| Crystal | Space group | Method | Result |
|---|---|---|---|
| MgNiRuGa | Pmmm | r2SCAN meta-GGA | NN Mg–Ni separation 2.57 Å; NN Ru–Ga separation 2.57 Å |
| CuPd5Te8 | F-43m | r2SCAN+rVV10 | volume per atom 25 Å³ per atom |
| Ga3Au2MgCa2 | Cm, #8 | r2SCAN meta-GGA | NN Au–Ga separation 2.66 Å; NN Mg–Au separation 2.70 Å; NN Ca–Au separation 2.97 Å |
| MgAg2Cl5 | C2/m, #12 | r2SCAN+rVV10 | reflectance (λ = 450 nm) 6 %; reflectance (λ = 550 nm) 11 %; reflectance (λ = 633 nm) 13 %; reflectance (λ = 650 nm) 15 % |
| IrNi4La | Cmmm, #65 | r2SCAN meta-GGA | formation energy -0.3 eV per atom |
| SnPd3Te | Pmmn, #59 | r2SCAN+rVV10 | reflectance (λ = 450 nm) 50 %; reflectance (λ = 550 nm) 62 %; reflectance (λ = 633 nm) 66 %; reflectance (λ = 650 nm) 66 % |
| CaFeO5As | P2_12_12_1, #19 | r2SCAN+U shifted to the HSE06 gap | a-axis refractive index at 589 nm 2.07; refractive index n along [010] at λ = 589 nm 1.89; index of refraction along c at a wavelength of 589 nm 1.94 |
| ZnGaAl4 | P21/m | r2SCAN meta-GGA | elastic constant C11 118 GPa; elastic constant C12 61.0 GPa; elastic constant C13 69.6 GPa; elastic constant C22 130 GPa; elastic constant C23 65.1 GPa; elastic constant C33 129 GPa |
| RhZr2Ge | Pmc2_1, #26 | r2SCAN meta-GGA | bulk modulus B 146 GPa |
| NbSe2 | R-3m, #166 | r2SCAN+rVV10 | ratio of absorption cross-section to particle volume for a small sphere suspended in water at wavelengths of 400 to 700 nm 19 μm²/μm³; ratio of absorption cross-section to particle volume for a small sphere suspended in water at wavelengths of 700 to 1350 nm 7.1 μm²/μm³ |
| MoBaF5 | C2/c, #15 | r2SCAN+U | elastic constant C44 19.3 GPa; elastic constant C55 40.4 GPa; elastic constant C66 7.5 GPa; elastic constant C15 45.7 GPa; elastic constant C25 -16.2 GPa; elastic constant C35 -22.1 GPa |
| ZnSr2Br6 | P2_1/c, #14 | r2SCAN+rVV10 | electron DOS mass m_de 0.55 m_e; 300 K effective density of conduction-band states N_C 1e+19 cm^-3; energy difference between the first and second conduction bands 0.39 eV; hole mass 3.6 m_e; density-of-states mass m_d* for holes 4.5 m_e; N_V (300 K) 2.4e+20 cm^-3 |
| PdCa3Sr | Pmn2_1, #31 | r2SCAN+rVV10 | NN Ca–Pd separation 2.79 Å; NN Sr–Pd separation 2.98 Å |
| IrCoFe4Si2 | P-4m2, #115 | r2SCAN meta-GGA | relative change in magnetic moment per unit volumetric strain, (dM/M)/(dV/V) 0.97; bulk modulus of elasticity 226 GPa |
| AgTl3I5 | P-62c, #190 | r2SCAN+rVV10 | Bader volume averaged over Tl sites 30.5 Å³; Bader volume averaged over Ag sites 20.1 Å³; Bader volume averaged over I sites 40.1 Å³ |
| UCsBr5 | C2/c, #15 | r2SCAN+U | NN U–Br separation 2.72 Å; NN Cs–Br separation 3.68 Å |